DFT results

tetragonal CaAl4 intermetallic [#139] by PBEsol+D4 → electronic density of states near the Fermi level (within about 0.2 eV) 0.325 states/eV per atom
trigonal NiTeS [#156] by DFT-LDA → electronic density of states near the Fermi level (within about 0.2 eV) 0.460 states/eV per atom, Fermi-surface average of vF 5.022 10⁵ m/s
TiW4 [I4/m], (100) surface, 10.6 Å film by DFT-LDA → electronic density of states near the Fermi level (within about 0.2 eV) 0.783 states/eV per atom
Ag8Cu intermetallic, film, in (001) orientation,, thickness ≈ 11 Å, indexed as {311} in the underlying cubic cell by DFT (PBEsol) → electronic density of states near the Fermi level (within about 0.2 eV) 0.295 states/eV per atom
trigonal Mg2ScPd2 intermetallic [#164] by DFT (PBEsol) → electronic density of states near the Fermi level (within about 0.2 eV) 0.551 states/eV per atom, G_VRH 31.90 GPa, E_Hill 84.81 GPa, elastic stiffness constant C11 129.0 GPa, elastic stiffness constant C12 68.09 GPa, elastic stiffness constant C13 56.50 GPa
tetragonal Mg2Sc2Pd intermetallic [#139], (1 1 0) surface plane, film 9.2 angstroms in thickness by r²SCAN-L (remark: doubtful) → electronic density of states near the Fermi level (within about 0.2 eV) 0.744 states/eV per atom
tetragonal Sc8Ta intermetallic [#139], (0 0 1) surface plane, film 6.7 angstroms in thickness by SOGGA → electronic density of states near the Fermi level (within about 0.2 eV) 2.086 states/eV per atom
tetragonal Zr2TaGe2 (zirconium tantalum germanide) [#127], (1 0 0) surface plane, film 10.4 angstroms in thickness by DFT (r2SCAN) → electronic density of states near the Fermi level (within about 0.2 eV) 0.750 states/eV per atom
tetragonal ScHfIr2 intermetallic [#123], (1 1 0) surface plane, film 11.0 angstroms in thickness by DFT (r2SCAN) → electronic density of states near the Fermi level (within about 0.2 eV) 0.663 states/eV per atom
Rh3Sn4 intermetallic, film, in (100) orientation,, t ≈ 12 Å, outermost Rh atoms replaced with Ni by hybrid DFT (HSE06) → electronic density of states near the Fermi level (within about 0.2 eV) 0.402 states/eV per atom
orthorhombic RuCo4Ni intermetallic [#38], (0 1 0) surface plane, film 7.5 angstroms in thickness by DFT (PBEsol) → electronic density of states near the Fermi level (within about 0.2 eV) 1.361 states/eV per atom, spin polarization near the Fermi level -39.74 %, highest spin magnetic moment among all atomic sites 1.950 μB
monoclinic Zr2TaSe5Te [#8], atomically thin sheet, thickness 1 layer by r²SCAN+D3(BJ)-ATM → electronic density of states near the Fermi level (within about 0.2 eV) 0.359 states/eV per atom